Calculated properties

* CaLa4Sb5 (space group Immm): r2SCAN+rVV10 interband ε_2 averaged over 800–2500 nm 11
* F7HgNa4 (space group Cm): HSE06 theoretical E_g (one spin channel) 4.51 eV
* Ag3Mg6Zn (space group P21/m): r2SCAN volume per atom 18.6 Å3/atom
* Pd3V2 (space group I4/mmm): r2SCAN V 3d contribution to N(E_F) in states per eV per V atom 1.64, Pd 4d contribution to N(E_F) in states per eV per Pd atom 0.45